First-principles data

LAK on r²SCAN geometries run on amorphous 2:3:1 indium-gallium-zinc oxide, In atom (bonded to 5 O and 1 H; to 5 O without the defect; 2.00 Å from the defect) at an O vacancy with one H 5.5 Å away (charge +1; as H on metal; the missing O was bonded to 1 In and 2 Ga; the metals nearest to the vacant site are Ga at 1.8 Å, Ga at 2.1 Å, In at 2.3 Å, Ga at 2.8 Å and Ga at 3.3 Å) (remark: such values missed their lab check, which had only other elements; a learned potential made the glass) finished: quadrupole coupling C_Q of ¹¹⁵In = 83 MHz
DFT-r2SCAN run on amorphous In-Zn oxide (In:Zn = 5:1), In atom (bonded to 6 O at 2.16 to 2.24 Å), defect-free, quenched sample 7 (remark: such values missed their lab check, which had only other elements; a learned potential made the glass) finished: quadrupole coupling C_Q of ¹¹⁵In = -131 MHz, field-gradient asymmetry η = 0.58